r2SCAN+rVV10 predicts that rubidium tin bromide (RbSnBr₃) in Pna2₁ has a density of 4.10 g/cm³, an energy above competing phases of 23 meV/atom and a cohesive energy of 3.06 eV/atom. DFT-r2SCAN gives Mg₅SiAs₂ in R3̄m a density of 2.93 g/cm³. DFT-r2SCAN predicts that HfB₂O₅ in P2₁/c has a density of 6.85 g/cm³, an energy above competing phases of -24 meV/atom and a cohesive energy of 7.16 eV/atom. r2SCAN+rVV10 predicts that TlZnCl₃ in P6₃/mmc has a density of 5.20 g/cm³, an energy above competing phases of 20 meV/atom and a cohesive energy of 2.94 eV/atom. DFT-PBEsol predicts that Tl2U2O7 in Imma has a density of 8.71 g/cm³. r2SCAN+rVV10 gives ThGeSe in P4/nmm a density of 8.81 g/cm³, a cohesive energy of 5.82 eV/atom and a states at Fermi level of 0.179 per eV per atom. Measurements on it find a density of 8.75 g/cm³ (experimental density). DFT-r2SCAN gives tetragonal tungsten disilicide a density of 9.90 g/cm³, an energy above competing phases of -101 meV/atom, a cohesive energy of 6.08 eV/atom and a states at Fermi level of 0.06 per eV per atom. When WSi2 (I4/mmm) is measured, the density is 9870 kg/m³ (C11b). DFT-r2SCAN gives AgS₂ in Pnnm a density of 4.72 g/cm³, an energy above competing phases of -16 meV/atom, a cohesive energy of 3.00 eV/atom and a states at Fermi level of 0.42 per eV per atom. DFT-r2SCAN predicts that NiAs-type AuSn has a density of 11.39 g/cm³, an energy above competing phases of -43 meV/atom, a cohesive energy of 3.47 eV/atom and a states at Fermi level of 0.32 per eV per atom. As measured, it has a density of 11.6 g/cm³ (NiAs type). DFT-r2SCAN gives LaYCu₄ in Immm a density of 6.88 g/cm³, an energy above competing phases of 11 meV/atom, a cohesive energy of 4.15 eV/atom and a states at Fermi level of 0.54 per eV per atom. DFT-r2SCAN predicts that ScHfF7 in P42mc has a density of 4.66 g/cm³, an energy above competing phases of 52 meV/atom and a cohesive energy of 5.94 eV/atom. DFT-r2SCAN predicts that NdNiSn₂ in Cmcm has a density of 8.01 g/cm³, an energy above competing phases of -9 meV/atom and a states at Fermi level of 0.43 per eV per atom. DFT-r2SCAN gives SrSn₃S₄ in Cm a density of 4.51 g/cm³, an energy above competing phases of 23 meV/atom and a cohesive energy of 3.89 eV/atom. r2SCAN+rVV10 gives ThPt2Ge2 in P4/nmm a density of 13.52 g/cm³, an energy above competing phases of -94 meV/atom, a cohesive energy of 6.35 eV/atom and a states at Fermi level of 0.34 per eV per atom. DFT-r2SCAN gives ScZrV₂Ge₂ in P4mm a density of 6.20 g/cm³, an energy above competing phases of 14 meV/atom, a cohesive energy of 5.18 eV/atom and a states at Fermi level of 0.74 per eV per atom. r2SCAN+rVV10 gives ZnAu₂I₄ in I4₁/a a density of 6.41 g/cm³, an energy above competing phases of 32 meV/atom and a cohesive energy of 2.44 eV/atom.